{"compound": "3C-silicon carbide", "space_group": "F-43m", "system": "Cr(C) defect", "method": "HSE06", "dNN(Cr–Si) at q = 0 [Å]": 2.16, "chromium displacement from the lattice site in the 0 charge state [Å]": 1.16}